When CH3NH2 on a Ge–Si dimer of Si(100) at −1% strain is calculated with PySCF (PBE0-D3), the BE of the undissociated molecule is 1.29 eV, the H-transfer barrier is 0.933 eV, the adsorption energy E$_{ads}$ of the dissociated molecule (positive if exothermic) is 1.97 eV and the exothermicity −ΔE of adsorbate dissociation is 0.687 eV.